Computed values

We ran r²SCAN+D4 on LiBaOH [P4/nmm] (remark: doubtful) and found that its hole mass (harmonic mean over directions) is 0.991 m_e. When monoclinic HfSiGe2O8 [P2/m, no. 10] is calculated with DFT (PBEsol), the hole mass (harmonic mean over directions) is 1.680 m_e, the shear modulus (Hill average) is 134.4 GPa, the Young's modulus (Hill average) is 340.1 GPa, the Poisson's ratio (Hill average) is 0.265 and the longitudinal speed of sound in a polycrystal is 7.860 km/s. We ran r2SCAN meta-GGA on orthorhombic Cd2HgZnTe4 [Pmm2, no. 25] and found that its hole mass (harmonic mean over directions) is 0.166 m_e. When MgCd3SeSTe2 [Pm] is calculated with DFT (PBEsol), the hole mass (harmonic mean over directions) is 0.218 m_e, the shear modulus (Hill average) is 14.38 GPa, the Young's modulus (Hill average) is 39.10 GPa, the highest zone-centre vibration of the computed cell is 303.7 cm⁻¹, the energy of mixing from MgCd3Se2Te2 and MgCd3S2Te2 in the Amm2 structure is 1.662 meV/atom and the Poisson's ratio (Hill average) is 0.359. We ran DFT (PBEsol) on rhombohedral InAl3AsSb3 [R3m, no. 160] and found that its hole mass (harmonic mean over directions) is 0.121 m_e, its shear modulus (Hill average) is 28.30 GPa, its Young's modulus (Hill average) is 72.28 GPa, its elastic constant C11 is 97.19 GPa and its elastic constant C12 is 35.25 GPa. When rhombohedral In2Al5Sb7 [R3m, no. 160] is calculated with r²SCAN+D4, the hole mass (harmonic mean over directions) is 0.178 m_e. We ran GLLB-SC on TiSiC2 [P-4m2] (remark: doubtful) and found that its hole mass (harmonic mean over directions) is 1.774 m_e. We ran r2SCAN meta-GGA on CsPdI3 [C2/m] and found that its hole mass (harmonic mean over directions) is 1.627 m_e. We ran r2SCAN meta-GGA on Pb3Zn2Se2Te3 [R3m] and found that its hole mass (harmonic mean over directions) is 0.334 m_e. We ran HLE16 on orthorhombic BaO3 [Aea2, no. 41] and found that its hole mass (harmonic mean over directions) is 3.382 m_e. We ran rVV10 on monoclinic TlCdFBr2 [P21/m, no. 11] (remark: doubtful) and found that its hole mass (harmonic mean over directions) is 1.140 m_e. We ran DFT-LDA on rhombohedral CdZn3S2Se2 [R3m, no. 160] and found that its hole mass (harmonic mean over directions) is 0.296 m_e. We ran WC on CaSnSe2 [R-3m] and found that its hole mass (harmonic mean over directions) is 0.243 m_e. When monoclinic ordered In0.25Al0.75P [Pm, no. 6] is calculated with DFT (PBEsol), the hole mass (harmonic mean over directions) is 0.373 m_e, the shear modulus (Hill average) is 40.44 GPa, the Young's modulus (Hill average) is 104.1 GPa, the Poisson's ratio (Hill average) is 0.287 and the Vickers hardness (empirical estimate) is 6.107 GPa. When monoclinic Zn4SSeTe2 [Cm, no. 8] is calculated with N12, the hole mass (harmonic mean over directions) is 0.228 m_e. We ran r2SCAN meta-GGA on BeCdSSe [P3m1] and found that its hole mass (harmonic mean over directions) is 0.442 m_e.